Computed values

Crystal & Space group & Case & Functional & Result \\
\hline
Au3InSn3 & R-3 & 119Sn Mössbauer spectrum & r2SCAN & tin isomer shift referenced to SnO$_{2}$ or CaSnO$_{3}$ 2.57 mm/s; Mössbauer quadrupole splitting of tin -0.93 mm/s; principal EFG component V$_{zz}$ at the Sn site 10.7 ×10²¹ V/m²; quadrupole asymmetry parameter for tin 0.54 \\
ScFe$_{4}$Sn & #216 & Mössbauer hyperfine parameters of 119Sn & r2SCAN & tin isomer shift referenced to SnO$_{2}$ or CaSnO$_{3}$ 1.42 mm/s; Mössbauer quadrupole splitting of tin 0.00 mm/s \\
Pd6SnTeS & I4mm & 119Sn Mössbauer spectrum & r2SCAN & tin isomer shift referenced to SnO$_{2}$ or CaSnO$_{3}$ 1.58 mm/s; Mössbauer quadrupole splitting of tin 0.25 mm/s; principal EFG component V$_{zz}$ at the Sn site -3.00 ×10²¹ V/m²; quadrupole asymmetry parameter for tin 0.00 \\
SnV$_{2}$O$_{7}$ & #205 & Mössbauer hyperfine parameters of 119Sn & r2SCAN & tin isomer shift referenced to SnO$_{2}$ or CaSnO$_{3}$ -0.18 mm/s; Mössbauer quadrupole splitting of tin 0.03 mm/s; principal EFG component V$_{zz}$ at the Sn site -0.39 ×10²¹ V/m²; quadrupole asymmetry parameter for tin 0.00 \\
Au$_{3}$GaSn & #12 & Mössbauer hyperfine parameters of 119Sn & r2SCAN & tin isomer shift referenced to SnO$_{2}$ or CaSnO$_{3}$ 2.30 mm/s; Mössbauer quadrupole splitting of tin 0.67 mm/s; principal EFG component V$_{zz}$ at the Sn site -7.87 ×10²¹ V/m²; quadrupole asymmetry parameter for tin 0.43 \\
Y$_{5}$Au$_{2}$Sn & #140 & Mössbauer hyperfine parameters of 119Sn & r2SCAN & tin isomer shift referenced to SnO$_{2}$ or CaSnO$_{3}$ 1.70 mm/s; Mössbauer quadrupole splitting of tin 0.42 mm/s; principal EFG component V$_{zz}$ at the Sn site -5.03 ×10²¹ V/m²; quadrupole asymmetry parameter for tin 0.00 \\
Y$_{10}$Sn$_{3}$As$_{3}$ & #189 & Mössbauer hyperfine parameters of 119Sn & r2SCAN & tin isomer shift referenced to SnO$_{2}$ or CaSnO$_{3}$ 1.78 mm/s; Mössbauer quadrupole splitting of tin -0.78 mm/s; principal EFG component V$_{zz}$ at the Sn site 9.41 ×10²¹ V/m²; quadrupole asymmetry parameter for tin 0.10 \\
SrMg3SnN4 & I41/a & 119Sn Mössbauer spectrum & r2SCAN & tin isomer shift referenced to SnO$_{2}$ or CaSnO$_{3}$ 0.93 mm/s; Mössbauer quadrupole splitting of tin -0.83 mm/s; principal EFG component V$_{zz}$ at the Sn site 9.52 ×10²¹ V/m²; quadrupole asymmetry parameter for tin 0.57 \\
AgGaSnTe4 & I-4 & 119Sn Mössbauer spectrum & r²SCAN+rVV10 & tin isomer shift referenced to SnO$_{2}$ or CaSnO$_{3}$ 1.92 mm/s; Mössbauer quadrupole splitting of tin 0.09 mm/s; principal EFG component V$_{zz}$ at the Sn site -1.13 ×10²¹ V/m²; quadrupole asymmetry parameter for tin 0.00 \\
MnRuRhSn & #216 & Mössbauer hyperfine parameters of 119Sn & r2SCAN & tin isomer shift referenced to SnO$_{2}$ or CaSnO$_{3}$ 1.25 mm/s; Mössbauer quadrupole splitting of tin -0.07 mm/s; principal EFG component V$_{zz}$ at the Sn site 0.84 ×10²¹ V/m²; quadrupole asymmetry parameter for tin 0.00 \\
Cu$_{4}$AgSn & #216 & Mössbauer hyperfine parameters of 119Sn & r2SCAN & tin isomer shift referenced to SnO$_{2}$ or CaSnO$_{3}$ 1.84 mm/s; Mössbauer quadrupole splitting of tin 0.00 mm/s \\
MnSnVF$_{6}$ & #163 & Mössbauer hyperfine parameters of 119Sn & r2SCAN & tin isomer shift referenced to SnO$_{2}$ or CaSnO$_{3}$ 4.59 mm/s; Mössbauer quadrupole splitting of tin 0.09 mm/s; principal EFG component V$_{zz}$ at the Sn site -1.06 ×10²¹ V/m²; quadrupole asymmetry parameter for tin 0.00 \\
Ti$_{4}$GaSn & #12 & Mössbauer hyperfine parameters of 119Sn & r2SCAN & tin isomer shift referenced to SnO$_{2}$ or CaSnO$_{3}$ 1.65 mm/s; Mössbauer quadrupole splitting of tin -0.82 mm/s; principal EFG component V$_{zz}$ at the Sn site 9.86 ×10²¹ V/m²; quadrupole asymmetry parameter for tin 0.12 \\
Au$_{3}$SnBi$_{3}$ & #148 & Mössbauer hyperfine parameters of 119Sn & r²SCAN+rVV10 & tin isomer shift referenced to SnO$_{2}$ or CaSnO$_{3}$ 2.58 mm/s; Mössbauer quadrupole splitting of tin -0.33 mm/s; principal EFG component V$_{zz}$ at the Sn site 3.97 ×10²¹ V/m²; quadrupole asymmetry parameter for tin 0.00 \\
Ca2SnO4 & P42/ncm & 119Sn Mössbauer spectrum & r2SCAN & tin isomer shift referenced to SnO$_{2}$ or CaSnO$_{3}$ 0.09 mm/s; Mössbauer quadrupole splitting of tin 0.75 mm/s; principal EFG component V$_{zz}$ at the Sn site -8.64 ×10²¹ V/m²; quadrupole asymmetry parameter for tin 0.52 \\
Ba$_{2}$SnTe$_{4}$ & #11 & Mössbauer hyperfine parameters of 119Sn & r²SCAN+rVV10 & tin isomer shift referenced to SnO$_{2}$ or CaSnO$_{3}$ 1.73 mm/s; Mössbauer quadrupole splitting of tin -0.20 mm/s; principal EFG component V$_{zz}$ at the Sn site 2.37 ×10²¹ V/m²; quadrupole asymmetry parameter for tin 0.11 \\